{"compound": "hexagonal HfSe2", "space_group": "P6_3/mmc, no. 194", "method": "optB88-vdW", "volume [Å³ per atom]": 26}
{"compound": "rhombohedral Au3AgSn4", "space_group": "R3, no. 146", "method": "PBE", "volume [Å³ per atom]": 23}
{"compound": "cubic Zn3CdF8", "space_group": "Pm-3m, no. 221", "method": "PBE", "volume [Å³ per atom]": 12}
{"compound": "rhombohedral CoBi2Te4", "space_group": "R-3m, no. 166", "method": "rev-vdW-DF2", "volume [Å³ per atom]": 29}